## SiH3SiH2SiH2/C54-TiSi2(111) (Si termination, C6H6 precoverage 1.7 nm⁻²), 1.82 nm² surface supercell
RPBE//rev-vdW-DF2 results
remark: the same calculation in rev-vdW-DF2 missed its lab check on clean surfaces; an adsorbed state may be short-lived
formation energy (against SiH4(g) and H2(g)): 0.43 eV

## atomic Si adsorbed on Si-terminated tetragonal WSi2(112) precovered with 4.8 Cl per nm², 1.24 nm² surface supercell
optB88-vdW//rev-vdW-DF2 results
remark: the same calculation in rev-vdW-DF2 missed its lab check on clean surfaces
formation energy (against SiH4(g) and H2(g)): -0.08 eV
change in adsorption energy from the clean surface (positive if weaker): -0.09 eV

## Rh(ads) on Rh(111) (P precoverage: 6.0 atoms per nm²), 1.01 nm² surface supercell
RPBE//rev-vdW-DF2 results
remark: the same calculation in rev-vdW-DF2 missed its lab check on clean surfaces; the surface itself rearranges
formation energy (against Rh(s)): -0.01 eV
change in adsorption energy from the clean surface (positive if weaker): -1.37 eV

## Al(CH3CH(CH2)CH3)3I adsorbed on Al-terminated D023-ZrAl3(110)
RPBE//rev-vdW-DF2 results
remark: the same calculation in rev-vdW-DF2 missed its lab check; an adsorbate has partly split
formation energy (against Al(s), CH4(g), HI(g) and H2(g)): 8.39 eV

## Zn on Al's site near the interface of amorphous Al2O3 on amorphous InGaZn4O7, 1.9 Å into the amorphous Al2O3 from interface 2, at a site bonded to 5 O, Fermi level at the VBM of amorphous InGaZn4O7, against hcp Zn and fcc Al
DFT-HSE06 results
remark: one site in one model; a hybrid's energy for a metal is a doubtful reference; not checked against measurements
formation energy (charge +1): 4.96 eV

## CCCHCO adsorbed on Ir(100)
RPBE//rev-vdW-DF2 results
remark: the same calculation in rev-vdW-DF2 missed its lab check
formation energy (against CH4(g), H2O(g) and H2(g)): 6.02 eV

## near-interfacial O_i defect in an a-Al2O3/a-In3GaZn2O8 stack, z = 1.3 Å into a-Al2O3 (z = 0 at interface 1), nearest bonded atoms 2 O at q = +2 and 3 Al at q = -2, εF = ε_VBM of a-In3GaZn2O8, μ set by molecular O2
DFT-HSE06 results
remark: one site in one model; includes a wider rearrangement of the stack; not checked against measurements
formation energy (charge +1): 0.15 eV

## vacant O site near the boundary between HfO2 and GaAs(110), 5.4 Å into the amorphous HfO2 from interface 1, the upper (110) face of GaAs against HfO2, at a site bonded to 3 Hf, Fermi level at the VBM of GaAs, against O2 molecules
HISS results
remark: one site in one model; not converged with the cell's size; a lower structure may be missing; not checked against measurements
formation energy (charge +2): 4.37 eV

## Si(CH3)2(CHCH2) on η2-CuAl(001) with mixed Al/Cu termination (cell axes ordered b < c < a)
r2SCAN+rVV10//rev-vdW-DF2 results
remark: the same calculation in rev-vdW-DF2 missed its lab check
formation energy (against CH4(g), SiH4(g) and H2(g)): 1.68 eV

## SiN(CH3)2 adsorbed on Ru/Si-terminated CsCl-type RuSi(110) precovered with 14.4 Si per nm², 0.97 nm² cell
optB88-vdW//rev-vdW-DF2 results
remark: the same calculation in rev-vdW-DF2 missed its lab check on clean surfaces; the surface itself rearranges
formation energy (against CH4(g), NH3(g), SiH4(g) and H2(g)): 0.92 eV
change in adsorption energy from the clean surface (positive if weaker): 0.49 eV

## N_O near the a-Al2O3/a-InGaZnO4 interface, 1.4 Å into the amorphous Al2O3 from interface 2, at a site bonded to 3 Al, Fermi level at the VBM of amorphous InGaZnO4, against N2 molecules and O2 molecules
DFT-HSE06 results
remark: one site in one model; includes a wider rearrangement of the stack; not converged with the cell's size; not checked against measurements
formation energy (charge +3): 1.50 eV

## NH2NH adsorbed on Ru(10-15) precovered with 2.2 tmm per nm², 1.35 nm² cell, tmm: trimethylenemethane
RPBE//rev-vdW-DF2 results
remark: the same calculation in rev-vdW-DF2 missed its lab check on clean surfaces; the layer rearranges into a lower form than its reference; the search may have missed a lower arrangement of the layer
formation energy (against NH3(g) and H2(g)): 1.28 eV
change in adsorption energy from the clean surface (positive if weaker): 0.34 eV

## SiH3SiH2SiH2 adsorbed on Co/Si-terminated CoSi(100) precovered with 13.7 Si per nm², 1.17 nm² cell
optB88-vdW//rev-vdW-DF2 results
remark: the same calculation in rev-vdW-DF2 missed its lab check on clean surfaces
formation energy (against SiH4(g) and H2(g)): -1.03 eV

## N on Si's site near the interface of SiO2 on the polar faces of 4H-SiC, 0.6 Å into the 4H-SiC from interface 2, the C face, (000-1), of 4H-SiC against SiO2, at a site bonded to 4 C, Fermi level at the VBM of 4H-SiC, against N2 molecules and Si
DFT-HSE06 results
remark: one site in one model; includes a wider rearrangement of the stack; its depth differs with its charge; not checked against measurements
formation energy (charge +2): 1.47 eV

## Al(EtCp)Cl adsorbed on Al-terminated Ni2Al3(10-11)
rev-vdW-DF2 results
remark: this method missed its lab check
formation energy (against Al(s), CH4(g), HCl(g) and H2(g)): 4.15 eV

## interstitial O near the HfSiO4/Si(001) interface, 0.5 Å into the Si from interface 2, the lower (001) face of Si against HfSiO4, bonded to 3 Si at charge +2, bonded to 2 Si at charge -2, Fermi level at the VBM of Si, against O2 molecules
DFT-r2SCAN results
remark: one site in one model; its rebonding leaves an atom further out short of a bond; not checked against measurements
formation energy (charge -1): -0.65 eV
formation energy (charge -2): 0.11 eV